Simulation summary

rVV10 gives AlBN2 (P-6m2) (at 4 GPa) a volume of 11.4 Å³ per atom.
rVV10 gives a sheet of AuF2 a density of states within about 0.4 eV of the Fermi level of 0.475 states/eV per atom.
LDA (VWN) predicts that R8 Sn (remark: doubtful: it includes the strain energy of another functional's geometry) has an energy relative to the diamond structure of 45.07 meV/atom.
DFT (LDA) gives Ni6SbTe2 (I4mm) (+2% biaxial strain in the (110) plane) a strain normal to the (110) plane of -2.148 %.
HSE06+D3(BJ) predicts that GeSi3O8 (P3) (-1.6% uniaxial strain along [0001]) has a theoretical band gap of 6.61 eV.
In the lab, MnSb (P63/mmc) shows an ordered moment of 3.3 μB (powder, for Mn, 293 K, form factor extrapolated to H = 0, neutron diffraction). DFT-PBE predicts that hexagonal MnSb has a density of states within about 0.2 eV of the Fermi level of 0.619 states/eV per atom, a mean Fermi velocity of 4.019 10⁵ m/s, a spin polarisation near the Fermi level of -8.92 % and a largest spin moment on one atom of 3.096 μB.
PET-OMat-S (machine-learned potential) gives B2 AuLi an energy of formation of -0.55 eV per atom.
PW91 gives NbTa2N3 (P-62m, #189) a density of states within about 0.2 eV of the Fermi level of 0.125 states/eV per atom.